r2SCAN meta-GGA run on tetragonal ordered PtSe0.25S0.75 in #121 (remark: doubtful: the cell and its end members may not have kept one structure) finished: alloy formation enthalpy from the P42/mmc parent compounds PtS and PtSe = 16.13 meV per atom
DFT-LDA run on tetragonal ordered PtSe0.75S0.25 in #121 (remark: doubtful: the cell and its end members may not have kept one structure) finished: alloy formation enthalpy from the P42/mmc parent compounds PtS and PtSe = 14.60 meV per atom
RPA@r2SCAN run on orthorhombic ordered PtSe0.5S0.5 in #69 finished: alloy formation enthalpy from the P42/mmc parent compounds PtS and PtSe = 13.70 meV per atom